First-principles data

crystal  space group  case  theory  result
NaSO2Br  P2_1/m, monoclinic  (010) surface plane, 5.5 Å thick film  PBEsol  mean nearest-neighbor separation 1.894 Å; distance between the top and bottom atomic planes of the slab 4.014 Å; shortest interatomic contact 1.468 Å
Tl2Se5  -  (010) thin film, ~12 Å thick, outermost Se replaced by Te  PBEsol  mean nearest-neighbor separation 2.702 Å; thickness d from the bottommost to the topmost atom 12.63 Å; distance from a substituted site to the nearest host atom in the film 2.708 Å
CdHgZnSe3  Cm, monoclinic  (010) surface plane, 8.4 Å thick film  HSE06  mean nearest-neighbor separation 2.491 Å; distance between the top and bottom atomic planes of the slab 6.838 Å; shortest interatomic contact 2.401 Å
TaSnSe4  C2/m  sheet, 1 layer  r²SCAN+D3(BJ)  mean nearest-neighbor separation 2.616 Å; thickness d from the bottommost to the topmost atom 3.085 Å; cell parameter a 3.665 Å; lattice parameter b 6.739 Å
Nb8Mn  I4/mmm, tetragonal  (100) surface plane, 14.5 Å thick film  r2SCAN  mean nearest-neighbor separation 2.707 Å; distance between the top and bottom atomic planes of the slab 12.71 Å; shortest interatomic contact 2.549 Å
Pd2Au2Cu  C2/m, monoclinic  (110) surface plane, 14.1 Å thick film  r2SCAN  mean nearest-neighbor separation 2.674 Å; distance between the top and bottom atomic planes of the slab 13.35 Å; shortest interatomic contact 2.558 Å
BaAuBiSe3  P21/m  (001) surface, 9.1 Å film  PBEsol  mean nearest-neighbor separation 2.787 Å; distance between the top and bottom atomic planes of the slab 6.866 Å; shortest interatomic contact 2.557 Å
FeAsSe  P21/c  (010) surface, 5.8 Å film  r2SCAN  mean nearest-neighbor separation 2.289 Å; distance between the top and bottom atomic planes of the slab 4.564 Å; shortest interatomic contact 2.264 Å